| compound | space group | method | remark | result |
|---|---|---|---|---|
| Ga3Al2P3As2 | R3m | DFT (r2SCAN) | - | hole eff. mass (directional harmonic avg.) 0.246 mₑ |
| SnPb₃O₆ | R3̄, No. 148 | DFT (r2SCAN) | - | hole eff. mass (directional harmonic avg.) 1.356 mₑ; G_Hill 53.37 GPa; polycrystalline Young's modulus (Hill) 138.5 GPa; elastic tensor component C11 198.8 GPa; elastic tensor component C12 103.0 GPa |
| Ga₄Se₅S | Cm, No. 8 | DFT (r2SCAN) | doubtful | hole eff. mass (directional harmonic avg.) 0.875 mₑ |
| AlGaPbSe₄ | P4/nbm, No. 125 | revTPSS | - | hole eff. mass (directional harmonic avg.) 0.402 mₑ |
| SiGeC3 | Cm | DFT (r2SCAN) | - | hole eff. mass (directional harmonic avg.) 0.317 mₑ; largest normal-mode wavenumber at the simulation cell's Brillouin-zone center 950.9 cm^-1 |
| ScSi2NbO8 | I-4 | r2SCAN+rVV10 | - | hole eff. mass (directional harmonic avg.) 1.485 mₑ |
| PbSn5Te6 | C2/m | hybrid DFT (HSE06) | doubtful | hole eff. mass (directional harmonic avg.) 0.049 mₑ |
| CdTiSeO6 | P312 | DFT (r2SCAN) | doubtful | hole eff. mass (directional harmonic avg.) 2.113 mₑ |